Computed values

Q: What does PBEsol give for MoSnZr6 (Pm-3)?
A: The formation energy per atom is -0.15 eV per atom.

Q: What does PBEsol give for Rh2ScSi2 (I4/mmm)?
A: The mean atomic volume is 15.2 Å^3/atom.

Q: What does HISS give for Cd4MgS4Te (I-4m2)?
A: The computed smallest direct gap is 1.969 eV.

Task: estimate the r²SCAN+D3(BJ) result for Li2O5Sc2Se2Sr3 (I4/mmm).
Answer: reciprocal of the direction-averaged inverse hole effective mass 0.842 m_0

Q: What does LDA+SOC give for AlGaZr6 (P-6m2)?
A: The electronic DOS in a window of about ±0.2 eV centered on the Fermi energy is 0.876 states/eV per atom.

Q: What does HSE06 give for C4GePb2Si2Sn (P1) (-0.5% uniaxial deformation along [001]) (remark: without LO-TO splitting)?
A: The maximum zone-center phonon frequency (no LO-TO splitting) is 751 1/cm.

Q: What does HSE06 give for BiCdFSr (P4/nmm) (+2% uniaxial deformation along [110])?
A: The mean atomic volume is 25.0 Å^3/atom.

Task: estimate the r²SCAN+D3(BJ) result for STeW (R3m) (at a pressure of 1.5 GPa).
Answer: lattice constant a 3.332 Å, c-axis length 19.43 Å, density ρ 9.159 g/cc, average nearest-neighbour interatomic distance 2.516 Å, distance from tellurium to the closest atom in its first coordination shell 2.704 Å and longest Te bond length in the first coordination shell 2.704 Å

Task: estimate the r2SCAN result for CuIn3Sc3Si2 (P-62m).
Answer: mean atomic volume 19.2 Å^3/atom

Q: What does HSE06 give for infinite-layer CaCuO2 (-1% uniaxial deformation along [100])?
A: The computed band gap is 0.00 eV.
Measurements on unstrained CaCuO2 (P4/mmm) find a band gap of 1.5 eV.

Q: What does LDA give for AgF4La (P4/mmm)?
A: The lowest ω_opt(Γ) (< 0 if imaginary) is 80.35 1/cm.

Task: estimate the EV93 result for Al4InSb5 (I-4m2).
Answer: reciprocal of the direction-averaged inverse hole effective mass 0.191 m_0

Task: estimate the PET-OMat-S+D3(BJ) (machine-learned potential) result for CdO4Zn3 (P-4m2).
Answer: C44 41.59 GPa, ν_VRH 0.389, polycrystalline longitudinal elastic wave velocity v_l 5.273 km/s, transverse wave speed c_T in a polycrystalline solid 2.248 km/s and θ_D from the mean sound velocity 320.7 K

Q: What does r2SCAN give for In4S3Se (Cm) ((100) in-plane biaxial strain of -0.5%)?
A: The computed smallest direct gap is 1.191 eV.

Task: estimate the HSE06 result for O8Pb2SiSn (C2/m).
Answer: computed smallest direct gap 1.333 eV

Q: What does r2SCAN give for CaMgSbH (P4/nmm)?
A: The formation energy per atom is -0.75 eV per atom.

Q: What does r2SCAN give for aluminium niobate (P2/c)?
A: The effective mass of electrons is 1.45 m_0.

Q: What does r2SCAN give for CaCd2Se4Zn (R3m)?
A: The mean atomic volume is 28.7 Å^3/atom.

Task: estimate the SCAN result for CuNiSrZn (R3m).
Answer: electronic DOS in a window of about ±0.2 eV centered on the Fermi energy 0.444 states/eV per atom and mean magnitude of the group velocity on the Fermi surface 5.203 10⁵ m/s

Task: estimate the DD-RSH-CAM result for Y2CBr2 (R-3m) (+3.6% shear strain between [11-20] and [0001]).
Answer: computed smallest direct gap 1.933 eV

Task: estimate the HSE06 result for CuMoPtTa (Pmmm) (lattice fixed to that of TaMoIrPt).
Answer: electronic DOS in a window of about ±0.2 eV centered on the Fermi energy 0.541 states/eV per atom and mean magnitude of the group velocity on the Fermi surface 5.505 10⁵ m/s

Q: What does r2SCAN give for LaLi2LuTe4 (P2/m) (remark: doubtful)?
A: The effective mass of electrons is 0.43 m_0.

Q: What does r²SCAN+SOC give for Cu2Mg3Zn (Cmmm) (remark: doubtful: it includes the strain energy of another functional's geometry)?
A: The formation energy per atom is -0.07 eV per atom.

Task: estimate the rVV10 result for SnPb3S3Se (R3m) (remark: doubtful: the gap is so narrow that the bands may be crossed or inverted).
Answer: computed smallest direct gap 0.108 eV